Simulation summary

formula	space group	system	functional	remark	result
layered hexagonal AlN, held flat	-	clamped to the wurtzite phase's (0001) plane at -3% biaxial strain	r²SCAN+rVV10	not checked against measurements	energy above the wurtzite film 707.7 meV per formula unit
GaMe3 adsorbed on amorphous SiO2 with 4.1 OH per nm²	-	coverage 0.69 per nm², intact	rev-vdW-DF2//r²SCAN+rVV10	the same calculation in r2SCAN+rVV10 missed its lab check; one small patch, and a learned potential made the glass; the surface is metastable, as it has a lower form	adsorption energy E_ads (negative = exothermic) -0.57 eV
HfO2	Pca21	complex formed by a N atom occupying an O lattice site and a Ti atom occupying a Hf lattice site, in its lowest form at each charge	DD-r²SCAN	not checked against measurements	P_min (q = +1, EF at VBM), lowest principal value of the elastic dipole tensor Pij (P > 0 for expansion) -6.5 eV; P2 (principal elastic dipole components ordered P1 ≤ P2 ≤ P3, positive = expansive), q = +1, EF = E_VBM -1.7 eV; maximum eigenvalue of the elastic dipole tensor Pij for q = +1 and EF = E_VBM (positive = expansive) 2.6 eV
bare Cu(111)	-	S atom (in CH3S; bonded to C, and to 2 Cu of the surface; one of 2 alike) of reacted Me2S2 (split into 2 × CH3S (on Cu)), coverage 1.14 per nm²	PBEsol ΔSCF on r²SCAN+rVV10 geometries	its lab check passed, but had no case like this; other products may be lower	EB(S 2p3/2) (EF = 0, calibrated to one experimental line) 161.87 eV
La-substituted AlN in the layered hexagonal phase, kept flat, with La at 16.7% cation-site occupancy	-	stress-free, one quasi-random Al40La8N48 cell	r²SCAN+rVV10	the same calculation in HSE06 missed its lab check	computed bandgap (counting any defect levels) 2.18 eV
RuCl4 on Ru(0001)	-	-	optB88-vdW//rev-vdW-DF2	the same calculation in rev-vdW-DF2 missed its lab check	E_ads (negative if bound) -6.04 eV; reaction energy of formation from solid ruthenium, gaseous HCl and gaseous H2 -4.41 eV
hydroxylated monoclinic ZrO2(-111) with 4.5 bridging OH nm⁻²	-	reaction Ru(tmm)(CO)3 → Ru(tmm)(CO)2* + CO (Ru(tmm)(CO)3 = tricarbonyl(trimethylenemethane)ruthenium) at a full inhibitor layer of trimethoxy(propyl)silane (bound by Si(nPr)(OMe)3 + H* → SiC5H13O2* + CH4O; 2.3 per nm²), less one molecule per cell,, 1.33 nm² cell	r²SCAN+rVV10	-	r‡(Ru–O) for the reacting atoms 2.81 Å; r‡(Ru–C) for the reacting atoms 3.04 Å
gas-phase formation of MoO2(CH3O)F and HF from MoO2F2 and CH3OH by protonolysis	-	-	transition-state theory with Eckart tunneling on PW6B95-D3(BJ)//ωB97X-D3(BJ)	the same calculation in ωB97M-V missed its lab check on rates	base-10 logarithm of the limiting high-pressure rate constant k∞ in cm³ molecule⁻¹ s⁻¹ at 100 °C -16.2; base-10 logarithm of the limiting high-pressure rate constant k∞ in cm³ molecule⁻¹ s⁻¹ at 200 °C -15.8; base-10 logarithm of the limiting high-pressure rate constant k∞ in cm³ molecule⁻¹ s⁻¹ at 300 °C -15.5; base-10 logarithm of the limiting high-pressure rate constant k∞ in cm³ molecule⁻¹ s⁻¹ at 400 °C -15.3
bare (100) face of W	-	one impact of a neutral 15 eV He atom, incident along the normal, on a line that passes 0.46 Å from W at the top and 1.80 Å from W 1.5 Å below the top, slab at 0 K, depths below the host's highest atom, negative above it	r²SCAN molecular dynamics	one trajectory, not a mean	slab kinetic energy at 0.5 fs 0.00 eV; slab kinetic energy at 2.9 fs 0.00 eV; slab kinetic energy at 5.3 fs 0.00 eV; slab kinetic energy at 7.8 fs 0.00 eV; slab kinetic energy at 10.5 fs 0.18 eV; slab kinetic energy at 11.9 fs 0.61 eV
[SiO2(OH)2]²⁻ anion in water	-	tetrahedral, singlet	B3LYP-D4/C-PCM with 12 explicit outer waters	-	mean Si–oxo bond distance 1.610 Å; average Si–O distance to the hydroxo ligands 1.679 Å; mean count of donated hydrogen bonds to outer-sphere water 2; avg. no. of H-bonds accepted from outer H₂O 8
aqueous cleavage of the In-O bond of In(OH)2(H2O)-OGa(OH)2(H2O) (a cluster model of an oxide of In, Ga, Zn or Sn, such as IGZO or ITO) by F⁻	-	3 further explicit waters, etchant at 1 mol/L, a path on which the metal first binds the new group	PBE0-D3(BJ)/SMD//B3LYP-D4	this method missed its lab check; the metal has fewer neighbors than in many solids, so may react far more easily than its film; the metal may hold too few waters; ωB97M-V's barriers on metals are below measured ones; forms with a further bridge, which can be much lower, were left out	Gibbs free energy barrier at 25 °C (largest rise from the reactants or any preceding minimum) 29.0 kJ mol⁻¹; decadic logarithm of the Eyring–Polanyi rate per bond in s⁻¹ at 25 °C with etchant at 1 mol dm⁻³ 7.7
otherwise H-covered Si0.75Ge0.25(001)-2×1	-	reaction Cl* + H* → HCl(g) (recombinative desorption) at neighbouring atoms of two dimers in one row (Si-Cl and Si-H), 2.41 nm² cell	r²SCAN+rVV10	one random arrangement of the alloy; the saddle may be that of another motion	R(Cl-H) in the transition-state geometry, new bond 1.29 Å; transition-state interatomic distance of the Si–H bond broken in the reaction 4.96 Å; transition-state interatomic distance of the Si–Cl bond broken in the reaction 2.74 Å; lower bound on the imaginary frequency of the transition state 124 cm⁻¹
hydroxylated wurtzite ZnO(0001), with 5.6 bridging OH per nm²	-	surface Zn atom (bonded to 3 O, and to Cl of the adsorbate; 1.1 Å below the adsorbate-free surface's top heavy atom; one of 2 alike) beside the adsorbed product of the step O-H* + ZrCl4 → O-ZrCl3* + HCl, coverage 0.92 per nm²	HSE06 ΔSCF on r²SCAN+rVV10 geometries	its lab check passed, but had no case like this; the slab has an unscreened polarization field; the slab's own field lowers the top's lines by roughly 0.2 eV against the substrate's; the product may have lower forms	Zn 2p3/2 BE shift from the substrate signal 0.53 eV
gaseous Hf(CH2tBu)Cl3	-	-	PBE0-D3(BJ)	-	μ 1.81 D; E(HOMO) -7.88 eV; computed HOMO–LUMO gap 6.20 eV; E_ZPE 397.0 kJ mol⁻¹; S°(298 K) 499 J/(mol K); harmonic wavenumber of the strongest infrared band 3119 cm⁻¹
polar orthorhombic (Pca21) Hf0.5Zr0.5O2 with Nb on 6.25% of the cation sites and N on 3.12% of the anion sites	-	stress-free, one quasi-random Hf15Zr15Nb2O62N2 cell, lowest unconstrained path found for polarization reversal in 32 formula units	r²SCAN+rVV10	not checked against measurements	barrier height for polarization switching 51.5 meV per formula unit
free-standing (100)-cut slab of Pbca TiO2 (brookite) containing 6 layers of metal atoms	-	indexed on a 9.2 × 5.4 × 5.1 Å cell, at -2% biaxial strain, bare	one-shot HSE06 on r²SCAN+rVV10 orbitals and geometries	not checked against measurements; the k-mesh can miss a band edge	mean ionization potential (IP) of the top and bottom surfaces 8.74 eV
WO3	P21/c	H at an interstitial site	DD-RSH-CAM	a lower state may be missing; a less sure level; this method missed its lab check	(+/0) charge transition level above the VBM 3.40 eV; (+/0) charge transition level below the CBM 0.47 eV
gaseous sextet CoH(SiH3)Cl2	-	-	ωB97X-D3(BJ)	a species has a lower, rearranged form; a species is a high-lying sextet, not what would really form	molecular dipole moment 2.36 D
gaseous GaMe2(CH2Ph)	-	name: (benzyl)dimethylgallium	ωB97X-D3(BJ)	-	net atomic charge of gallium in the Hirshfeld scheme 0.50 e; Hirshfeld group charge of each methyl ligand -0.17 e; Hirshfeld charge on the benzyl ligand -0.17 e
titanium at the (001) twist boundary (Σ5) of fcc rhodium	-	1.38 solute atoms per nm²	RPBE	the same calculation in r2SCAN missed its lab check	segregation energy at the most stable site, relative to the most stable site in bulk Rh (negative = bound) -0.14 eV
amorphous Al2O3 with 7.2 OH/nm²	-	reaction C4H10O3P* + H* → C4H10 + HO3P* at a full inhibitor layer of butylphosphonic acid (bound by BuPO3H2 + OH* → PC4H10O3* + H2O; 5.4 per nm²), 1.11 nm² cell	HSE06-D3(BJ)//r²SCAN+rVV10	r2SCAN+rVV10 missed its lab check on layers' densities and losses; a higher saddle may lie on the way; one patch of a glass that a learned potential made; other bonds change too; the slab has a lower form	Ea 3.46 eV
gas-phase reaction Al(CH3CH(CH3)O)(C2H5)2 → Al(C2H5)2 + CH3CH(CH3)O	-	-	a collision-limit estimate on ωB97M-V//PBE0-D3(BJ) with Lindemann falloff	not checked against measurements	log10 of the upper-bound first-order rate constant (s⁻¹) at 300 °C under 100 Pa of N2 -25.3
Si2H6 adsorbed on TiN(111) with a full monolayer of O at the next N lattice sites and 1/3 ML H bonded to the O	-	coverage 1.08 per nm², intact	r²SCAN+rVV10	an idealized termination	surface distortion energy 0.01 eV; molecular deformation energy on adsorption 0.05 eV; adsorbate-slab interaction energy, excluding deformation energies -0.48 eV; E_ads,nl (nonlocal dispersion part of the adsorption energy) -0.28 eV
O⁻ production by DEA to gas-phase TeO2F with TeOF as the neutral fragment	-	-	ωB97M-V//ωB97X-D3(BJ)	not checked against measurements	thermochemical threshold at 0 K 0.99 eV
amorphous Si3N4 with 4.3 NH2 and 4.3 NH per nm²	-	bis(ethylcyclopentadienyl)ruthenium adsorbed on a full inhibitor layer of methanesulfonic acid (bound by MeSO3H + NH2* → CH3SO3* + NH3; 3.4 per nm²), 1.16 nm² cell, gas at 10 Pa	transition-state theory on optB88-vdW//r²SCAN+rVV10	not checked against measurements; one patch of a glass that a learned potential made; the slab has a lower form; with estimated vibrations	common logarithm of the fraction of sites occupied by the intact molecule at equilibrium at 250 °C, disregarding reactions -5.7
diamond cubic Si	-	B–vacancy pair, charge -1, spin 1, about C3v symmetry, nucleus: Si with 4 Si at 2.36 to 2.37 Å, 2.37 Å from the atom with the most spin, mean of 6 alike	hybrid DFT (HSE06)	the isotropic part lacks core polarization	weakest principal silicon-29 hyperfine coupling -8.23 MHz; ²⁹Si A-tensor principal component of second-largest magnitude -9.11 MHz; ²⁹Si A-tensor eigenvalue of greatest magnitude -15.4 MHz
chlorine atom replacing sulfur in a free-standing 1T-ZrS2 monolayer	-	-	hybrid DFT (HSE06)	depends on the cell's size; not checked against measurements	zero-charge formation energy from gaseous Cl2 and α-S -0.12 eV
otherwise clean Si(001)-2×1, with its top three layers of Ge	-	reaction H* + H* → H2(g) (recombinative desorption) at neighbouring atoms of two dimers in one row (Ge-H and Ge-H), 2.36 nm² cell	transition-state theory on r²SCAN+rVV10	this method missed its lab check on barriers; a state with two lone dangling bonds may have a lower, spin-polarized form	log10 k (k in s⁻¹) at 400 °C 0.4; log10 k (k in s⁻¹) at 600 °C 3.5; log10 k (k in s⁻¹) at 800 °C 5.5; log10 k (k in s⁻¹) at 1000 °C 6.9
gaseous N,N'-diisopropylacetamidine (HiPr-amd)	-	C atom (bonded to 3 H and C; C-C 1.51 Å), isolated molecule	r²SCAN ΔSCF on r²SCAN+rVV10 geometries	-	EB(C 1s) (E_vac = 0, calibrated to one experimental line) 290.74 eV; C 1s binding energy shift relative to C bonded to 4 H in gas-phase CH4 -0.10 eV; C 1s CLS in the initial-state approximation, relative to C bonded to 4 H in an isolated CH4 molecule 0.69 eV; final-state effect on the C 1s core-electron binding energy shift from C bonded to 4 H in gaseous CH4 -0.79 eV
Al	Fm-3m	Si-N pair (Si on Al's site and interstitial N), 108-site supercell	DFT (r2SCAN)	-	Si–N interatomic distance (most energetically favourable geometry identified) 3.34 Å
wurtzite Al0.75Sc0.25N with zirconium substituted on 18.8% of cation sites and a compensating cation-vacancy concentration of 6.25% of cation sites	-	stress-free, one quasi-random Al24Sc12Zr9N48 cell	DFT (r2SCAN)	the same calculation in r2SCAN+rVV10 missed its lab check	electromechanical coupling factor kt² 28.6 %
Ta(NH2)Cl3(ads) → Ta(NH2)Cl2(ads) + Cl(ads) on ε-TaN(10-11) (N termination)	-	-	RPBE//rev-vdW-DF2	no saddle was found on the path	ΔE_max of the proposed path vs. adsorbed reactant 0.00 eV